First-principles data

When a ScMo3(11-21) slab in P3m1 is calculated with r2SCAN, the surface energy is 2.5 J/m². We ran r2SCAN on a Ti5V4C6(13-2) slab in P21/m and found that its surface energy is 2.1 J/m². When the (100) surface of NiPd3Si4 in C2/m (no spin) is calculated with r2SCAN, the surface energy is 1.1 J/m². When a Ba5Hf12N18(0001) slab in P-31m is calculated with LDA, the surface energy is 0.8 J/m².